Calculated properties

GGA-PBEsol run on δ′-niobium(III) nitride (P6₃/mmc) finished: average DOS within approximately ±0.4 eV of the Fermi level = 0.216 states/eV per atom
GGA-PBEsol run on Co₃Ag₃Cu₂ (R3m), Mn incorporated on the Cu sublattice (Mn_Cu) (next to 6 Co and 6 Cu), 25% Mn-doped finished: average DOS within approximately ±0.4 eV of the Fermi level = 0.768 states/eV per atom, spin polarisation near the Fermi level = -36.94 %, total spin moment per cell = 11.8 μ_B, largest on-site spin moment = 2.175 μ_B
GGA-PBEsol run on Y₄AuGaO (P2₁/m), neutral Au-site vacancy (V_Au), 28-atom supercell finished: average DOS within approximately ±0.4 eV of the Fermi level = 0.585 states/eV per atom
GGA-PBEsol run on rhombohedral BaBiO3 (R-3), Ga substituting for Bi (site 1 of 2), 1 in 6 finished: average DOS within approximately ±0.4 eV of the Fermi level = 0.098 states/eV per atom
LDA run on ScFeCo₂C (P4/mmm), Ni incorporated on the Co sublattice (Ni_Co), 1 out of 12 finished: average DOS within approximately ±0.4 eV of the Fermi level = 0.770 states/eV per atom, spin polarisation near the Fermi level = -20.55 %, total spin moment per cell = 4.455 μ_B, largest on-site spin moment = 0.454 μ_B
rMS-RPBEl run on TiRhPtAu (I4̄m2), Ga incorporated on the Au sublattice (Ga_Au), 1 out of 8 finished: average DOS within approximately ±0.4 eV of the Fermi level = 0.506 states/eV per atom
r²SCAN run on BaTa₃NbO₆ (Pmmm) finished: average DOS within approximately ±0.4 eV of the Fermi level = 0.193 states/eV per atom, formation energy referenced to the P4/mmm phases of BaNb₄O₆ and BaTa₄O₆ = -4.110 meV per atom
HISS run on La₂Cu₃ZnAl₄ (P4̄m2), neutral Cu-on-Al antisite defect (Cu_Al) (site 1 of 3), 30-atom supercell finished: average DOS within approximately ±0.4 eV of the Fermi level = 0.450 states/eV per atom
GGA-PBEsol run on hexagonal zirconium(II) oxide, In incorporated on the Zr sublattice (In_Zr) (6-fold site), 1 out of 18 finished: average DOS within approximately ±0.4 eV of the Fermi level = 0.160 states/eV per atom
r²SCAN+rVV10 run on FeCoAl (P3m1), neutral Co vacancy (14-fold site), 36-atom cell finished: average DOS within approximately ±0.4 eV of the Fermi level = 0.639 states/eV per atom, spin polarisation near the Fermi level = -41.55 %, total spin moment per cell = 39.05 μ_B, largest on-site spin moment = 2.853 μ_B
HISS run on Rh₂CuAl₈ (C2/m), Ge incorporated on the Al sublattice (Ge_Al) (13-fold site), 1 out of 24 finished: average DOS within approximately ±0.4 eV of the Fermi level = 0.206 states/eV per atom
GGA-PBEsol run on SrRhGe₃ (I4mm), neutral Ge-on-Rh antisite defect (Ge_Rh), 25-atom supercell finished: average DOS within approximately ±0.4 eV of the Fermi level = 0.330 states/eV per atom